Computed values

[DFT (r2SCAN)] RbY3F10 [Fm-3m]: bulk modulus = 96 GPa
[DFT (r2SCAN)] VNi [P4/mmm]: bulk modulus = 225 GPa
[r²SCAN+rVV10] AgMg2SnSe4 [I-42m]: bulk modulus = 47 GPa
[DFT (r2SCAN)] TiCuGe2 [P4/nmm]: bulk modulus = 127 GPa